Computed values

## the 180° domain wall on (010) in polar orthorhombic (Pca21) ZrO2, with the tetragonal pattern kept and the polar layers in register
r²SCAN+rVV10 results
remark: not checked against measurements
domain wall energy: 309.4 mJ/m²
barrier for the whole wall to move one step, with oxygen staying in its cation tetrahedron: 28.8 mJ/m²
critical field for rigid domain-wall motion at 0 K with oxygen remaining in its cation tetrahedron: 1.9 MV/cm
polarisation change across the wall, with oxygen remaining in its cation tetrahedron: 107.4 μC/cm²
lattice expansion perpendicular to the wall plane: 8 pm

## 180° ferroelectric domain wall parallel to (010) in the polar orthorhombic (Pca2_1) phase of HfO₂, with the tetragonal pattern reversed and the polar layers shifted by half a cell, strained across the polar axis by 0% along a and -1.5% along b
HSE06 on r²SCAN+rVV10 geometries results
remark: not checked against measurements; the cell's two walls differ
domain wall energy: 277.3 mJ/m²
barrier for the whole wall to move one step, with oxygen staying in its cation tetrahedron: 549.0 mJ/m²